CuIrTe2 (space group R-3m) by r²SCAN+rVV10 => magnetic moment per atom 0.00 μ_B/atom
Sr2ThIr8PbGe2Si6 (space group P4/mmm) by r²SCAN => magnetic moment per atom 0.00 μ_B/atom
NaCuS (space group P213) by PBEsol => magnetic moment per atom 0.00 μ_B/atom
Zr3CoAs2 (space group Pnma, #62) by r²SCAN => magnetic moment per atom 0.00 μ_B/atom